DFT results

freestanding HfO$_2$ membrane with (001) faces and 6 cation layers, derived from the polar oIII polymorph (Pca2_1), polar axis c, with 1 H2O taken up on each face per 26 Å² cell, faces named by its polarization as cut / r2SCAN+rVV10 (remark: not checked against measurements; the film left that phase as it relaxed, and what it became depends on the search) / ⟨M–O⟩ bond length of 3-coordinated O at the positive polar (P⁺) termination: 2.09 angstrom / average q$_{Bader}$ of O bound to 3 cations (P+ face): -1.32 e